Q: What does DFT (r2SCAN) give for a neutral Si vacancy (site 6 of 7) in GeSi13 (space group Imm2) (70-atom cell)?
A: The average outward displacement of the defect's nearest neighbors is -0.573 Å and the largest atomic shift in the host crystal is 2.099 Å.

Task: estimate the DFT (r2SCAN) result for neutral antisite Ca on the Bi sublattice (next to 6 Bi, 4 Ca and 2 In) in Ca2InBi5 (space group No. 139) (32-atom cell).
Answer: average outward displacement of the defect's nearest neighbors -0.003 Å and largest atomic shift in the host crystal 0.293 Å

Q: What does DFT (r2SCAN) give for a neutral Mg-site vacancy (next to 6 Mg and 8 Rh) in Mg2Rh3Si (space group No. 65) (36-atom cell)?
A: The average outward displacement of the defect's nearest neighbors is -0.013 Å and the largest atomic shift in the host crystal is 0.075 Å.

Task: estimate the DFT (r2SCAN) result for neutral antisite N on the C sublattice in Mg2Zr4CN (space group No. 164) (32-atom cell).
Answer: average outward displacement of the defect's nearest neighbors -0.013 Å and largest atomic shift in the host crystal 0.022 Å

Task: estimate the DFT (r2SCAN) result for a neutral Sb-site vacancy (site 4 of 4) in ordered In0.8Ga0.2P0.2Sb0.8 (space group No. 8) (30-atom cell).
Answer: average outward displacement of the defect's nearest neighbors -0.252 Å and largest atomic shift in the host crystal 1.241 Å

Q: What does DFT (r2SCAN) give for neutral antisite As on the Al sublattice (site 3 of 3) in InGa3Al3As7 (space group No. 160) (42-atom cell)?
A: The average outward displacement of the defect's nearest neighbors is 0.139 Å and the largest atomic shift in the host crystal is 0.140 Å.

Task: estimate the DFT (r2SCAN) result for a neutral Ba vacancy (site 2 of 2) in Ba2NiCu (space group R3m) (28-atom cell).
Answer: average outward displacement of the defect's nearest neighbors 0.035 Å and largest atomic shift in the host crystal 0.130 Å

Q: What does DFT (r2SCAN) give for a neutral Pb-site vacancy in HgPb2Br4 (space group No. 12) (35-atom cell)?
A: The average outward displacement of the defect's nearest neighbors is 0.053 Å and the largest atomic shift in the host crystal is 2.102 Å.

Task: estimate the DFT (r2SCAN) result for a neutral Ti-site vacancy in Ti6Rh7Al16 (space group No. 225) (29-atom cell).
Answer: average outward displacement of the defect's nearest neighbors 0.010 Å and largest atomic shift in the host crystal 0.451 Å

Task: estimate the DFT (r2SCAN) result for a neutral K vacancy (site 2 of 2) in K2NaTlI4 (space group P2/m) (32-atom cell).
Answer: average outward displacement of the defect's nearest neighbors 0.135 Å and largest atomic shift in the host crystal 0.184 Å

Q: What does hybrid DFT (HSE06) give for a neutral S-site vacancy (next to 4 Zn) in ordered Cd0.4Zn0.6S0.6Se0.4 (space group No. 8) (30-atom cell)?
A: The average outward displacement of the defect's nearest neighbors is -0.122 Å and the largest atomic shift in the host crystal is 0.678 Å.

Task: estimate the DFT (r2SCAN) result for a neutral O vacancy (site 5 of 5) in Al2Ge2O7 (space group P21/m) (44-atom cell).
Answer: average outward displacement of the defect's nearest neighbors 0.118 Å and largest atomic shift in the host crystal 0.309 Å

Q: What does DFT (r2SCAN) give for a neutral Cl-site vacancy (1-fold site) in potassium hexachloroniobate(IV) (space group No. 128) (36-atom cell)?
A: The average outward displacement of the defect's nearest neighbors is 0.069 Å and the largest atomic shift in the host crystal is 2.655 Å.

Q: What does DFT (r2SCAN) give for a neutral W-on-Rh antisite in W2Rh3Co3 (space group P-6m2) (24-atom cell)?
A: The average outward displacement of the defect's nearest neighbors is 0.007 Å and the largest atomic shift in the host crystal is 0.041 Å.

Task: estimate the r2SCAN+rVV10 result for a neutral S-site vacancy (next to 2 Cd and 4 Pb) in PbCdSTe (space group No. 25) (32-atom cell).
Answer: average outward displacement of the defect's nearest neighbors 0.062 Å and largest atomic shift in the host crystal 0.186 Å

Q: What does DFT (r2SCAN) give for neutral antisite In on the Sb sublattice (next to 4 In) in ordered In0.75Al0.25As0.5Sb0.5 (space group No. 25) (32-atom cell)?
A: The average outward displacement of the defect's nearest neighbors is -0.016 Å and the largest atomic shift in the host crystal is 0.195 Å.

Task: estimate the DFT (r2SCAN) result for a neutral Al-site vacancy (5-fold site) in ordered CaAu2In0.5Al1.5 (space group No. 115) (30-atom cell).
Answer: average outward displacement of the defect's nearest neighbors -0.155 Å and largest atomic shift in the host crystal 0.226 Å

Q: What does DFT (r2SCAN) give for a neutral As vacancy in CaYNi2As2 (space group P-3m1) (24-atom cell)?
A: The average outward displacement of the defect's nearest neighbors is -0.009 Å and the largest atomic shift in the host crystal is 0.053 Å.

Task: estimate the DFT (r2SCAN) result for a neutral Y-site vacancy in Y2Ge2Bi (space group No. 127) (30-atom cell).
Answer: average outward displacement of the defect's nearest neighbors 0.004 Å and largest atomic shift in the host crystal 0.060 Å

Q: What does DFT (r2SCAN) give for neutral antisite Co on the Ni sublattice (next to 8 Cu and 4 Ni) in CoNi3Cu4 (space group No. 115) (32-atom cell)?
A: The average outward displacement of the defect's nearest neighbors is 0.006 Å and the largest atomic shift in the host crystal is 0.020 Å.

Q: What does DFT (r2SCAN) give for neutral antisite Ag on the Al sublattice (site 4 of 4) in AgCuAl4 (space group No. 156) (24-atom cell)?
A: The average outward displacement of the defect's nearest neighbors is 0.013 Å and the largest atomic shift in the host crystal is 0.036 Å.

Task: estimate the DFT (r2SCAN) result for a neutral P-site vacancy in TaNi4P2 (space group No. 136) (28-atom cell).
Answer: average outward displacement of the defect's nearest neighbors -0.122 Å and largest atomic shift in the host crystal 0.354 Å

Q: What does DFT (r2SCAN) give for a neutral N vacancy (next to 3 Ga and 1 Sc) in InGa3ScAlN6 (space group R3) (24-atom cell)?
A: The average outward displacement of the defect's nearest neighbors is -0.091 Å and the largest atomic shift in the host crystal is 0.226 Å.

Task: estimate the DFT-PBEsol result for a neutral vanadium-site vacancy (site 2 of 3) in KV5S8 (space group No. 12) (28-atom cell).
Answer: average outward displacement of the defect's nearest neighbors -0.054 Å and largest atomic shift in the host crystal 0.193 Å